{"compound": "clean RuAl(110)", "system": "surface Ru atom (bonded to 6 Al and 4 Ru, and to Zr of the adsorbate; 0.2 Å below the adsorbate-free surface's top heavy atom) beside intact adsorbed ZrCl4, surface coverage 1.00 nm⁻²", "method": "PBEsol ΔSCF on r2SCAN+rVV10 geometries", "remark": "its lab check passed, but had no case like this", "ΔE_B(Ru 3d5/2) relative to the substrate line [eV]": 0.24}